Relaxed structures from a DFT study of the etch step *Al + *NH2 + HCl(g) → *Al-Cl + NH3(g) (HCl turning NH2 into NH3; once the site has reacted with 1 HCl) on AlN(10-10), with one NH2 on each top Al and one H on each top N

They can include metastable forms, forms that only their symmetry keeps from distorting, and reference structures, such as a clean host or a free molecule. Many lattices were held, and may come from another functional. Learned potentials proposed many of the starting structures, and made any amorphous part.

A slab (48 Al, 2 Cl, 38 H and 60 N atoms), relaxed in r2SCAN+rVV10 with the first 72 atoms held:
148
Lattice="10.556 0 0 -4.6852 8.7729 0 0 0 30" pbc="T T F"
H 1.182 0.505 6
H 3.919 1.971 6
H 6.657 3.428 6
H -1.161 4.895 6
H 1.577 6.352 6
H 4.315 7.818 6
H 2.739 0.37 6.476
H 5.476 1.83 6.475
H 8.215 3.294 6.476
H 0.396 4.754 6.475
H 3.135 6.218 6.476
H 5.872 7.679 6.476
N 1.778 0.233 6.77
N 4.515 1.695 6.77
N 7.253 3.156 6.771
N -0.566 4.62 6.77
N 2.173 6.081 6.771
N 4.91 7.544 6.77
H 8.093 1.277 7.665
H 0.274 2.738 7.665
H 3.012 4.201 7.665
H 5.75 5.662 7.665
H -2.068 7.125 7.665
H 0.67 8.586 7.665
Al 1.391 0.721 8.49
Al 4.128 2.183 8.49
Al 6.866 3.645 8.49
Al -0.952 5.107 8.49
Al 1.786 6.569 8.49
Al 4.524 8.031 8.49
N 8.298 0.921 8.607
N 0.48 2.384 8.607
N 3.218 3.846 8.607
N 5.956 5.308 8.607
N -1.863 6.77 8.607
N 0.875 8.232 8.607
N 3.023 0.95 9.423
N 5.761 2.412 9.423
N -2.057 3.875 9.423
N 0.681 5.337 9.423
N 3.418 6.799 9.423
N -4.4 8.261 9.423
Al 6.633 0.752 9.457
Al 9.371 2.214 9.457
Al 1.553 3.676 9.457
Al 4.29 5.138 9.457
Al 7.028 6.6 9.457
Al -0.79 8.062 9.457
Al 0.003 0.001 11.213
N 6.924 0.212 11.232
Al 2.741 1.463 11.213
N -0.894 1.674 11.232
Al 5.479 2.925 11.213
N 1.843 3.136 11.232
Al -2.339 4.387 11.213
N 4.581 4.598 11.232
Al 0.398 5.849 11.213
N -3.237 6.06 11.232
Al 3.136 7.311 11.213
N -0.499 7.522 11.232
Al 5.278 0.001 12.131
N 1.648 0.213 12.116
Al 8.016 1.463 12.131
N 4.386 1.676 12.116
Al 0.198 2.925 12.131
N 7.124 3.138 12.116
Al 2.936 4.387 12.131
N -0.694 4.6 12.116
Al 5.673 5.849 12.131
N 2.043 6.062 12.116
Al -2.145 7.311 12.131
N 4.781 7.524 12.116
Al 1.374 0.725 13.905
N 8.287 0.937 13.91
Al 4.119 2.189 13.897
N 0.477 2.404 13.916
Al 6.832 3.663 13.898
N 3.226 3.866 13.91
Al -0.976 5.13 13.896
N 5.962 5.344 13.938
Al 1.769 6.593 13.897
N -1.868 6.799 13.939
Al 4.497 8.034 13.891
N 0.855 8.252 13.939
Al 6.643 0.731 14.829
N 3.035 0.931 14.793
Al 9.364 2.212 14.788
N 5.755 2.408 14.803
Al 1.573 3.671 14.792
N 8.475 3.881 14.77
Al 4.31 5.121 14.826
N 0.679 5.34 14.766
N 3.411 6.794 14.799
N 6.141 8.238 14.785
Al -3.49 6.576 14.88
Al -0.778 8.016 14.886
Al 10.4 0.053 16.495
Al 2.778 1.579 16.516
N 6.91 0.21 16.611
N 9.599 1.701 16.564
Al 5.467 2.947 16.583
N 1.874 3.179 16.57
Al 8.218 4.366 16.555
N 4.602 4.61 16.608
Al 0.439 5.826 16.55
Al 3.117 7.332 16.58
N -3.164 6.084 16.732
N -0.519 7.464 16.733
H -2.735 8.265 16.885
N 1.529 0.365 17.206
N -0.643 4.525 17.314
N 4.401 1.641 17.428
N 7.123 3.123 17.422
N 2.075 6.035 17.409
N 4.794 7.507 17.42
Al 0.228 2.882 17.473
Al 7.999 1.454 17.553
Al 2.966 4.387 17.554
Al 5.688 5.835 17.576
Al 0.614 8.741 17.603
Al -1.817 6.776 17.977
H 1.569 0.346 18.23
H -0.827 4.764 18.344
H 1.814 6.411 18.337
H 4.192 2.027 18.366
H 6.957 3.505 18.363
H 4.569 7.899 18.353
N 8.381 0.91 19.243
N 0.425 2.5 19.231
N 1.091 8.136 19.247
N 3.219 3.794 19.258
N 5.892 5.237 19.281
N -1.659 5.639 19.431
H 2.059 8.212 19.539
H 9.262 1.289 19.586
H 2.4 3.292 19.595
H 5.285 4.479 19.575
H -2.547 5.171 19.626
H 0.948 1.775 19.702
Cl -1.961 8.534 19.745
H 0.023 3.115 19.927
H 7.702 1.007 19.987
H 3.448 4.472 19.976
H 5.975 5.875 20.066
H 0.496 8.2 20.059
H -1.355 6.074 20.293
H -3.601 8.081 21.041
Cl 5.883 7.862 21.755

A slab (48 Al, 2 Cl, 38 H and 60 N atoms), relaxed in r2SCAN+rVV10 with the first 72 atoms held:
148
Lattice="10.556 0 0 -4.6852 8.7729 0 0 0 30" pbc="T T F"
H 1.182 0.505 6
H 3.919 1.971 6
H 6.657 3.428 6
H -1.161 4.895 6
H 1.577 6.352 6
H 4.315 7.818 6
H 2.739 0.37 6.476
H 5.476 1.83 6.475
H 8.215 3.294 6.476
H 0.396 4.754 6.475
H 3.135 6.218 6.476
H 5.872 7.679 6.476
N 1.778 0.233 6.77
N 4.515 1.695 6.77
N 7.253 3.156 6.771
N -0.566 4.62 6.77
N 2.173 6.081 6.771
N 4.91 7.544 6.77
H 8.093 1.277 7.665
H 0.274 2.738 7.665
H 3.012 4.201 7.665
H 5.75 5.662 7.665
H -2.068 7.125 7.665
H 0.67 8.586 7.665
Al 1.391 0.721 8.49
Al 4.128 2.183 8.49
Al 6.866 3.645 8.49
Al -0.952 5.107 8.49
Al 1.786 6.569 8.49
Al 4.524 8.031 8.49
N 8.298 0.921 8.607
N 0.48 2.384 8.607
N 3.218 3.846 8.607
N 5.956 5.308 8.607
N -1.863 6.77 8.607
N 0.875 8.232 8.607
N 3.023 0.95 9.423
N 5.761 2.412 9.423
N -2.057 3.875 9.423
N 0.681 5.337 9.423
N 3.418 6.799 9.423
N -4.4 8.261 9.423
Al 6.633 0.752 9.457
Al 9.371 2.214 9.457
Al 1.553 3.676 9.457
Al 4.29 5.138 9.457
Al 7.028 6.6 9.457
Al -0.79 8.062 9.457
Al 0.003 0.001 11.213
N 6.924 0.212 11.232
Al 2.741 1.463 11.213
N -0.894 1.674 11.232
Al 5.479 2.925 11.213
N 1.843 3.136 11.232
Al -2.339 4.387 11.213
N 4.581 4.598 11.232
Al 0.398 5.849 11.213
N -3.237 6.06 11.232
Al 3.136 7.311 11.213
N -0.499 7.522 11.232
Al 5.278 0.001 12.131
N 1.648 0.213 12.116
Al 8.016 1.463 12.131
N 4.386 1.676 12.116
Al 0.198 2.925 12.131
N 7.124 3.138 12.116
Al 2.936 4.387 12.131
N -0.694 4.6 12.116
Al 5.673 5.849 12.131
N 2.043 6.062 12.116
Al -2.145 7.311 12.131
N 4.781 7.524 12.116
Al 1.375 0.726 13.904
N 8.284 0.935 13.911
Al 4.123 2.19 13.897
N 0.475 2.405 13.915
Al 6.833 3.664 13.9
N 3.229 3.866 13.909
Al -0.978 5.131 13.897
N 5.962 5.344 13.94
Al 1.77 6.599 13.89
N -1.87 6.798 13.942
Al 4.497 8.032 13.892
N 0.851 8.254 13.943
Al 6.64 0.732 14.834
N 3.035 0.934 14.787
Al 9.362 2.209 14.785
N 5.759 2.412 14.807
Al 1.572 3.678 14.782
N 8.476 3.881 14.779
Al 4.311 5.121 14.83
N 0.682 5.348 14.754
N 3.407 6.792 14.797
N 6.145 8.236 14.778
Al -3.49 6.573 14.887
Al -0.785 8.017 14.892
Al 10.409 0.05 16.487
Al 2.779 1.595 16.506
Al 0.447 5.85 16.528
N 6.897 0.205 16.617
N 9.594 1.698 16.561
Al 5.474 2.945 16.594
N 1.863 3.192 16.558
Al 8.207 4.357 16.567
N 4.605 4.61 16.614
Al 3.113 7.332 16.578
N -3.172 6.062 16.741
N -0.54 7.451 16.749
H -2.695 8.297 16.929
N 1.532 0.396 17.197
N -0.632 4.545 17.275
N 4.405 1.632 17.414
Al 0.216 2.878 17.447
N 2.072 6.031 17.423
N 4.788 7.505 17.389
N 7.133 3.11 17.453
Al 2.968 4.374 17.549
Al 8.004 1.431 17.568
Al 5.684 5.849 17.583
Al 0.592 8.732 17.599
Al -1.849 6.712 18.015
H 1.553 0.406 18.224
H 4.143 2.051 18.329
H -0.61 4.784 18.279
H 4.605 7.937 18.316
H 6.896 3.476 18.387
H 1.893 6.433 18.357
N 8.353 0.779 19.216
N 0.263 2.597 19.233
N 3.278 3.719 19.198
N 5.884 5.346 19.319
N 0.966 8.128 19.284
N -1.534 5.626 19.486
H -1.705 4.631 19.588
H 7.714 0.151 19.685
H 0.486 1.731 19.706
H 4.117 3.883 19.736
H 0.336 7.445 19.694
H 2.57 3.295 19.778
H 6.755 5.584 19.779
Cl -2.323 8.292 19.769
H 8.872 1.33 19.884
H 0.454 3.357 19.874
H 5.805 0.044 20.014
H 5.139 5.563 19.973
H -1.643 6.05 20.397
H 3.723 0.877 20.957
Cl 4.441 1.619 21.744

A slab (48 Al, 2 Cl, 38 H and 60 N atoms), relaxed in r2SCAN+rVV10 with the first 72 atoms held:
148
Lattice="10.556 0 0 -4.6852 8.7729 0 0 0 30" pbc="T T F"
H 1.182 0.505 6
H 3.919 1.971 6
H 6.657 3.428 6
H -1.161 4.895 6
H 1.577 6.352 6
H 4.315 7.818 6
H 2.739 0.37 6.476
H 5.476 1.83 6.475
H 8.215 3.294 6.476
H 0.396 4.754 6.475
H 3.135 6.218 6.476
H 5.872 7.679 6.476
N 1.778 0.233 6.77
N 4.515 1.695 6.77
N 7.253 3.156 6.771
N -0.566 4.62 6.77
N 2.173 6.081 6.771
N 4.91 7.544 6.77
H 8.093 1.277 7.665
H 0.274 2.738 7.665
H 3.012 4.201 7.665
H 5.75 5.662 7.665
H -2.068 7.125 7.665
H 0.67 8.586 7.665
Al 1.391 0.721 8.49
Al 4.128 2.183 8.49
Al 6.866 3.645 8.49
Al -0.952 5.107 8.49
Al 1.786 6.569 8.49
Al 4.524 8.031 8.49
N 8.298 0.921 8.607
N 0.48 2.384 8.607
N 3.218 3.846 8.607
N 5.956 5.308 8.607
N -1.863 6.77 8.607
N 0.875 8.232 8.607
N 3.023 0.95 9.423
N 5.761 2.412 9.423
N -2.057 3.875 9.423
N 0.681 5.337 9.423
N 3.418 6.799 9.423
N -4.4 8.261 9.423
Al 6.633 0.752 9.457
Al 9.371 2.214 9.457
Al 1.553 3.676 9.457
Al 4.29 5.138 9.457
Al 7.028 6.6 9.457
Al -0.79 8.062 9.457
Al 0.003 0.001 11.213
N 6.924 0.212 11.232
Al 2.741 1.463 11.213
N -0.894 1.674 11.232
Al 5.479 2.925 11.213
N 1.843 3.136 11.232
Al -2.339 4.387 11.213
N 4.581 4.598 11.232
Al 0.398 5.849 11.213
N -3.237 6.06 11.232
Al 3.136 7.311 11.213
N -0.499 7.522 11.232
Al 5.278 0.001 12.131
N 1.648 0.213 12.116
Al 8.016 1.463 12.131
N 4.386 1.676 12.116
Al 0.198 2.925 12.131
N 7.124 3.138 12.116
Al 2.936 4.387 12.131
N -0.694 4.6 12.116
Al 5.673 5.849 12.131
N 2.043 6.062 12.116
Al -2.145 7.311 12.131
N 4.781 7.524 12.116
Al 1.374 0.723 13.906
N 8.286 0.937 13.911
Al 4.119 2.187 13.898
N 0.477 2.402 13.915
Al 6.831 3.665 13.899
N 3.23 3.866 13.908
Al -0.979 5.131 13.895
N 5.963 5.347 13.94
Al 1.769 6.596 13.891
N -1.869 6.799 13.942
Al 4.497 8.033 13.892
N 0.853 8.253 13.942
Al 6.641 0.733 14.831
N 3.034 0.93 14.793
Al 9.363 2.212 14.783
N 5.755 2.411 14.805
Al 1.577 3.672 14.783
N 8.475 3.882 14.777
Al 4.311 5.123 14.829
N 0.681 5.338 14.752
N 3.407 6.794 14.797
N 6.14 8.237 14.785
Al -3.488 6.577 14.889
Al -0.781 8.014 14.896
Al 10.406 0.059 16.493
Al 2.771 1.575 16.516
Al 0.449 5.838 16.525
N 6.909 0.218 16.614
N 9.597 1.711 16.562
Al 5.459 2.949 16.585
N 1.878 3.186 16.559
Al 8.204 4.364 16.561
N 4.606 4.617 16.613
Al 3.105 7.335 16.576
N -3.164 6.072 16.741
N -0.517 7.45 16.74
H -2.716 8.268 17.009
N 1.519 0.382 17.224
N -0.64 4.538 17.294
N 4.397 1.64 17.423
N 7.112 3.125 17.439
N 2.069 6.027 17.41
N 4.777 7.519 17.405
Al 0.239 2.882 17.452
Al 8.002 1.462 17.55
Al 2.97 4.386 17.551
Al 5.69 5.857 17.581
Al 0.607 8.739 17.608
Al -1.802 6.699 18.017
H 1.467 0.476 18.242
H -0.632 4.772 18.308
H 1.819 6.443 18.329
H 4.146 1.998 18.36
H 6.892 3.488 18.376
H 4.585 7.883 18.351
N 0.596 2.421 19.164
N 3.318 3.808 19.241
N 1.173 8.172 19.235
N 8.436 1.019 19.25
N 5.89 5.401 19.33
H 1.556 2.448 19.49
N -1.641 5.578 19.482
H 2.133 8.343 19.514
H 9.4 1.066 19.558
H 4.258 3.979 19.586
H -1.879 4.598 19.579
Cl -1.892 8.367 19.663
H 6.791 5.601 19.752
H -0.01 2.603 19.952
H 2.674 4.011 19.997
H 5.183 5.707 19.991
H 7.837 1.148 20.054
H 0.587 8.108 20.053
H -1.608 5.996 20.4
H -3.699 8.231 20.885
Cl 5.82 8.18 21.673

A slab (48 Al, 2 Cl, 35 H and 59 N atoms), relaxed in r2SCAN+rVV10 with the first 72 atoms held:
144
Lattice="10.556 0 0 -4.6852 8.7729 0 0 0 30" pbc="T T F"
H 1.182 0.505 6
H 3.92 1.971 6
H 6.657 3.428 6
H -1.161 4.895 6
H 1.577 6.352 6
H 4.315 7.818 6
H 2.739 0.37 6.476
H 5.476 1.83 6.475
H 8.215 3.294 6.476
H 0.396 4.754 6.476
H 3.135 6.218 6.476
H 5.872 7.679 6.476
N 1.778 0.233 6.77
N 4.515 1.695 6.77
N 7.253 3.156 6.77
N -0.566 4.62 6.77
N 2.173 6.081 6.771
N 4.91 7.544 6.77
H 8.093 1.277 7.665
H 0.274 2.738 7.665
H 3.012 4.201 7.665
H 5.75 5.662 7.665
H -2.068 7.125 7.665
H 0.67 8.586 7.665
Al 1.391 0.721 8.49
Al 4.128 2.183 8.49
Al 6.866 3.645 8.49
Al -0.952 5.107 8.49
Al 1.786 6.569 8.49
Al 4.524 8.031 8.49
N 8.298 0.921 8.608
N 0.48 2.384 8.607
N 3.218 3.846 8.607
N 5.956 5.308 8.607
N -1.863 6.77 8.607
N 0.875 8.232 8.607
N 3.023 0.95 9.423
N 5.761 2.412 9.423
N -2.057 3.875 9.423
N 0.681 5.337 9.423
N 3.418 6.799 9.423
N -4.4 8.261 9.423
Al 6.633 0.752 9.457
Al 9.371 2.214 9.457
Al 1.553 3.676 9.457
Al 4.29 5.138 9.457
Al 7.028 6.6 9.457
Al -0.79 8.062 9.457
Al 0.003 0.001 11.213
N 6.924 0.212 11.232
Al 2.741 1.463 11.213
N -0.894 1.674 11.232
Al 5.479 2.925 11.213
N 1.844 3.136 11.232
Al -2.339 4.387 11.213
N 4.581 4.598 11.232
Al 0.398 5.849 11.213
N -3.237 6.06 11.232
Al 3.136 7.311 11.213
N -0.499 7.522 11.232
Al 5.278 0.001 12.131
N 1.648 0.214 12.116
Al 8.016 1.463 12.131
N 4.386 1.676 12.116
Al 0.198 2.925 12.131
N 7.124 3.138 12.116
Al 2.936 4.387 12.131
N -0.694 4.6 12.116
Al 5.673 5.849 12.131
N 2.043 6.062 12.116
Al -2.145 7.311 12.131
N 4.781 7.524 12.116
Al 1.417 0.748 13.918
N 8.285 0.949 13.929
Al 4.072 2.167 13.921
N 0.474 2.408 13.934
Al 6.822 3.655 13.899
N 3.227 3.879 13.921
Al -0.953 5.116 13.901
N 5.961 5.345 13.919
Al 1.754 6.567 13.9
N -1.853 6.777 13.927
Al 4.491 8.049 13.881
N 0.876 8.241 13.929
N 3.019 0.936 14.721
Al 6.615 0.751 14.808
Al -1.175 2.215 14.782
N 5.731 2.42 14.825
N 8.479 3.868 14.786
Al 4.31 5.135 14.783
N 0.7 5.279 14.806
Al -3.494 6.593 14.804
N 3.406 6.809 14.796
Al -0.816 8.115 14.821
N 6.142 8.256 14.797
Al 1.643 3.559 14.891
Al 10.409 0.045 16.48
Al 8.159 4.388 16.53
Al 0.404 5.874 16.529
Al 3.083 7.404 16.534
N 6.894 0.275 16.618
N -0.905 1.72 16.614
Al 5.368 2.938 16.591
N 4.593 4.656 16.58
N -3.232 6.068 16.612
N -0.488 7.53 16.616
N 1.879 3.227 16.751
Al 0.206 2.987 17.446
N 7.078 3.153 17.409
N -0.737 4.621 17.41
Al 2.943 4.564 17.407
N 2.024 6.156 17.411
N 4.746 7.533 17.398
Al 7.987 1.502 17.529
Al 5.681 5.876 17.513
Al 5.249 0.009 17.564
Al -1.953 6.991 17.589
N 4.468 1.752 17.789
Cl 1.565 0.143 17.933
H 1.767 6.528 18.339
H 4.577 7.927 18.335
H 6.91 3.491 18.362
H -0.958 4.909 18.377
Al 2.748 2.213 18.599
H 4.993 1.933 18.659
N 0.814 2.562 19.19
N 3.289 3.987 19.161
N 1.01 8.146 19.247
N 8.366 1.058 19.271
N 5.948 5.411 19.269
N -1.65 6.517 19.328
H 4.276 4.111 19.412
H 1.98 8.201 19.537
H 6.909 5.389 19.6
H -0.693 6.74 19.606
H 9.093 1.6 19.723
H 0.504 1.75 19.713
H 7.593 1.046 19.928
H 0.773 3.33 19.856
H 2.747 4.34 19.941
H 5.412 5.872 19.996
H -2.235 6.95 20.034
H 0.446 8.485 20.022
Cl 3.149 1.14 20.566

A slab (48 Al, 2 Cl, 35 H and 59 N atoms), relaxed in r2SCAN+rVV10 with the first 72 atoms held:
144
Lattice="10.556 0 0 -4.6852 8.7729 0 0 0 30" pbc="T T F"
H 1.182 0.505 6
H 3.919 1.971 6
H 6.657 3.428 6
H -1.161 4.895 6
H 1.577 6.352 6
H 4.315 7.818 6
H 2.739 0.37 6.476
H 5.476 1.83 6.475
H 8.215 3.294 6.476
H 0.396 4.754 6.475
H 3.135 6.218 6.476
H 5.872 7.679 6.476
N 1.778 0.233 6.77
N 4.515 1.695 6.77
N 7.253 3.156 6.771
N -0.566 4.62 6.77
N 2.173 6.081 6.771
N 4.91 7.544 6.77
H 8.093 1.277 7.665
H 0.274 2.738 7.665
H 3.012 4.201 7.665
H 5.75 5.662 7.665
H -2.068 7.125 7.665
H 0.67 8.586 7.665
Al 1.391 0.721 8.49
Al 4.128 2.183 8.49
Al 6.866 3.645 8.49
Al -0.952 5.107 8.49
Al 1.786 6.569 8.49
Al 4.524 8.031 8.49
N 8.298 0.921 8.607
N 0.48 2.384 8.607
N 3.218 3.846 8.607
N 5.956 5.308 8.607
N -1.863 6.77 8.607
N 0.875 8.232 8.607
N 3.023 0.95 9.423
N 5.761 2.412 9.423
N -2.057 3.875 9.423
N 0.681 5.337 9.423
N 3.418 6.799 9.423
N -4.4 8.261 9.423
Al 6.633 0.752 9.457
Al 9.371 2.214 9.457
Al 1.553 3.676 9.457
Al 4.29 5.138 9.457
Al 7.028 6.6 9.457
Al -0.79 8.062 9.457
Al 0.003 0.001 11.213
N 6.924 0.212 11.232
Al 2.741 1.463 11.213
N -0.894 1.674 11.232
Al 5.479 2.925 11.213
N 1.843 3.136 11.232
Al -2.339 4.387 11.213
N 4.581 4.598 11.232
Al 0.398 5.849 11.213
N -3.237 6.06 11.232
Al 3.136 7.311 11.213
N -0.499 7.522 11.232
Al 5.278 0.001 12.131
N 1.648 0.213 12.116
Al 8.016 1.463 12.131
N 4.386 1.676 12.116
Al 0.198 2.925 12.131
N 7.124 3.138 12.116
Al 2.936 4.387 12.131
N -0.694 4.6 12.116
Al 5.673 5.849 12.131
N 2.043 6.062 12.116
Al -2.145 7.311 12.131
N 4.781 7.524 12.116
Al 1.36 0.739 13.896
N 8.294 0.938 13.926
Al 4.125 2.187 13.897
N 0.469 2.408 13.914
Al 6.842 3.657 13.895
N 3.217 3.856 13.914
Al -0.975 5.131 13.898
N 5.955 5.339 13.92
Al 1.763 6.595 13.894
N -1.863 6.806 13.936
Al 4.493 8.039 13.894
N 0.866 8.262 13.936
N 3.008 0.924 14.79
Al 9.37 2.204 14.83
N 5.769 2.395 14.792
Al 1.556 3.671 14.794
N -2.067 3.872 14.766
Al 4.306 5.114 14.816
N 0.674 5.346 14.783
Al -3.507 6.585 14.837
N 3.409 6.785 14.779
N -4.405 8.268 14.813
Al 6.661 0.716 14.876
Al -0.759 8.034 14.881
Al 10.317 0.054 16.504
Al 2.804 1.589 16.48
Al 8.203 4.363 16.533
N -0.924 1.733 16.629
Al 5.502 2.933 16.562
N 1.833 3.133 16.572
N 4.605 4.572 16.587
Al 0.445 5.893 16.564
N 7.325 6.038 16.615
Al 3.104 7.316 16.562
N 6.933 0.188 16.662
N -0.466 7.547 16.704
N -0.694 4.636 17.347
N 4.775 7.467 17.345
N 4.377 1.662 17.366
N 7.147 3.156 17.44
N 2.112 5.966 17.374
Al 0.19 2.972 17.512
Al 2.984 4.321 17.532
Al 5.662 5.834 17.516
Al -1.943 6.904 17.641
Al 5.379 0.085 17.795
Cl 1.626 0.24 17.94
Al 7.865 1.414 17.881
H 4.099 2.109 18.263
H 6.901 3.591 18.339
H -0.849 4.92 18.328
H 1.908 6.271 18.336
H 4.6 7.915 18.282
N 6.305 1.216 19.126
N 8.96 0.71 19.209
N 3.332 3.666 19.195
H 9.881 1.107 19.349
N 0.494 2.941 19.304
N 5.748 5.453 19.312
N -2.058 6.321 19.333
H 5.844 2.074 19.407
H -2.718 5.618 19.63
Cl 0.701 7.386 19.632
H 4.188 3.796 19.713
H 4.81 5.401 19.701
H 1.046 2.26 19.806
H 2.546 3.614 19.829
H 6.199 6.191 19.845
H -0.221 3.281 19.935
H 6.5 0.723 19.987
H 8.555 0.592 20.128
H -1.431 6.575 20.078

A slab (48 Al, 2 Cl, 35 H and 59 N atoms), relaxed in r2SCAN+rVV10 with the first 72 atoms held:
144
Lattice="10.556 0 0 -4.6852 8.7729 0 0 0 30" pbc="T T F"
H 1.182 0.505 6
H 3.919 1.971 6
H 6.657 3.428 6
H -1.161 4.895 6
H 1.577 6.352 6
H 4.315 7.818 6
H 2.739 0.37 6.476
H 5.476 1.83 6.475
H 8.215 3.294 6.476
H 0.396 4.754 6.475
H 3.135 6.218 6.476
H 5.872 7.679 6.476
N 1.778 0.233 6.77
N 4.515 1.695 6.77
N 7.253 3.156 6.771
N -0.566 4.62 6.77
N 2.173 6.081 6.771
N 4.91 7.544 6.77
H 8.093 1.277 7.665
H 0.274 2.738 7.665
H 3.012 4.201 7.665
H 5.75 5.662 7.665
H -2.068 7.125 7.665
H 0.67 8.586 7.665
Al 1.391 0.721 8.49
Al 4.128 2.183 8.49
Al 6.866 3.645 8.49
Al -0.952 5.107 8.49
Al 1.786 6.569 8.49
Al 4.524 8.031 8.49
N 8.298 0.921 8.607
N 0.48 2.384 8.607
N 3.218 3.846 8.607
N 5.956 5.308 8.607
N -1.863 6.77 8.607
N 0.875 8.232 8.607
N 3.023 0.95 9.423
N 5.761 2.412 9.423
N -2.057 3.875 9.423
N 0.681 5.337 9.423
N 3.418 6.799 9.423
N -4.4 8.261 9.423
Al 6.633 0.752 9.457
Al 9.371 2.214 9.457
Al 1.553 3.676 9.457
Al 4.29 5.138 9.457
Al 7.028 6.6 9.457
Al -0.79 8.062 9.457
Al 0.003 0.001 11.213
N 6.924 0.212 11.232
Al 2.741 1.463 11.213
N -0.894 1.674 11.232
Al 5.479 2.925 11.213
N 1.843 3.136 11.232
Al -2.339 4.387 11.213
N 4.581 4.598 11.232
Al 0.398 5.849 11.213
N -3.237 6.06 11.232
Al 3.136 7.311 11.213
N -0.499 7.522 11.232
Al 5.278 0.001 12.131
N 1.648 0.213 12.116
Al 8.016 1.463 12.131
N 4.386 1.676 12.116
Al 0.198 2.925 12.131
N 7.124 3.138 12.116
Al 2.936 4.387 12.131
N -0.694 4.6 12.116
Al 5.673 5.849 12.131
N 2.043 6.062 12.116
Al -2.145 7.311 12.131
N 4.781 7.524 12.116
Al 1.364 0.74 13.906
N 8.306 0.95 13.927
Al 4.117 2.203 13.888
N 0.476 2.404 13.927
Al 6.834 3.663 13.892
N 3.209 3.861 13.925
Al -0.973 5.117 13.897
N 5.941 5.339 13.924
Al 1.773 6.581 13.899
N -1.875 6.793 13.918
Al 4.496 8.044 13.897
N 0.873 8.255 13.914
Al 6.65 0.74 14.821
N 3.019 0.935 14.791
N 5.752 2.414 14.789
Al 1.57 3.645 14.849
N 8.488 3.859 14.764
N 0.683 5.313 14.774
Al 7.037 6.582 14.828
N 3.418 6.796 14.789
Al -0.77 8.029 14.812
N -4.412 8.272 14.837
Al -1.161 2.206 14.852
Al 4.29 5.11 14.86
Al 2.852 1.625 16.493
Al 8.168 4.351 16.517
Al 0.455 5.833 16.537
Al 10.376 0.058 16.552
N 6.939 0.212 16.59
Al 5.442 2.977 16.569
N 1.833 3.121 16.648
N 4.542 4.611 16.643
N 7.315 6.027 16.594
Al 3.123 7.328 16.562
N -0.459 7.477 16.571
N -0.896 1.742 16.693
N 4.446 1.609 17.377
N 7.102 3.127 17.395
N -0.762 4.642 17.373
N 2.083 6.071 17.404
N 4.774 7.508 17.441
Al 5.674 5.821 17.545
Al 0.622 8.721 17.518
Al 7.977 1.465 17.582
Al -1.906 6.874 17.555
Cl 1.726 0.139 17.803
Al 0.277 3.041 17.807
Al 2.839 4.351 17.854
H 4.231 2.071 18.301
H 6.929 3.502 18.338
H -0.958 4.916 18.348
H 1.788 6.481 18.304
H 4.583 7.834 18.398
N 1.265 4.183 19.086
N 3.878 3.624 19.214
N 0.848 8.088 19.228
N 7.858 0.994 19.339
H 4.862 3.85 19.329
N 6.147 5.443 19.257
N -1.662 6.559 19.328
H 0.847 5.058 19.385
H 7.108 5.522 19.569
H -0.706 6.74 19.626
H 1.784 8.293 19.58
Cl 0.15 1.696 19.695
H 6.995 1.296 19.779
H 1.434 3.672 19.942
H 0.204 8.422 19.939
H 8.612 1.252 19.96
H 5.532 5.584 20.047
H -2.274 6.988 20.012
H 3.478 3.541 20.139
